Simulation summary

## CsCaPO4 (I-4)
r2SCAN+rVV10 results
crystal density: 2.95 g/cm3
cohesive energy: 5.39 eV atom⁻¹

## Ni5Cu2 (Immm)
r2SCAN meta-GGA results
crystal density: 9.28 g/cm3
decomposition energy (negative if stable): 50 meV per atom
cohesive energy: 4.39 eV atom⁻¹
density of states at the Fermi level: 1.09 per eV per atom

## LaCuSi (P6_3/mmc)
r2SCAN meta-GGA results
crystal density: 5.95 g/cm3
decomposition energy (negative if stable): -44 meV per atom
cohesive energy: 4.84 eV atom⁻¹
density of states at the Fermi level: 0.25 per eV per atom

## ordered K0.5Li1.5O (P-3m1)
r2SCAN+rVV10 results
crystal density: 2.48 g/cm3
decomposition energy (negative if stable): 90 meV per atom
cohesive energy: 3.63 eV atom⁻¹

## PdSe2 (C2/c)
r2SCAN+rVV10 results
crystal density: 7.16 g/cm3
cohesive energy: 3.61 eV atom⁻¹
density of states at the Fermi level: 0.043 per eV per atom
lab value: PdSe2 (distorted pyrite-type orthorhombic, Pbca): density = 6.77 g/cm³

## K2Cu9S6 (Pm)
r2SCAN meta-GGA results
crystal density: 4.85 g/cm3
cohesive energy: 3.65 eV atom⁻¹
density of states at the Fermi level: 0.374 per eV per atom

## AcInTe2 (Fm-3m)
r2SCAN+rVV10 results
crystal density: 7.61 g/cm3
decomposition energy (negative if stable): 131 meV per atom
cohesive energy: 4.05 eV atom⁻¹

## Li3TaO4 (C2/m)
r2SCAN+rVV10 results
crystal density: 6.09 g/cm3
decomposition energy (negative if stable): -33 meV per atom
cohesive energy: 5.82 eV atom⁻¹

## Gd2RuPd (P4/mmm)
r2SCAN meta-GGA results
crystal density: 10.35 g/cm3
decomposition energy (negative if stable): 36 meV per atom
cohesive energy: 5.16 eV atom⁻¹
density of states at the Fermi level: 0.36 per eV per atom

## GdYAc2O6 (P2_1/c)
r2SCAN meta-GGA results
crystal density: 8.13 g/cm3
decomposition energy (negative if stable): 5 meV per atom
cohesive energy: 6.92 eV atom⁻¹

## Ag11Sb (R-3m)
r2SCAN meta-GGA results
crystal density: 10.07 g/cm3
decomposition energy (negative if stable): 22 meV per atom
cohesive energy: 2.82 eV atom⁻¹
density of states at the Fermi level: 0.25 per eV per atom

## CeTh2O6 (Immm)
r2SCAN+rVV10 results
crystal density: 9.14 g/cm3
decomposition energy (negative if stable): 7 meV per atom
cohesive energy: 7.88 eV atom⁻¹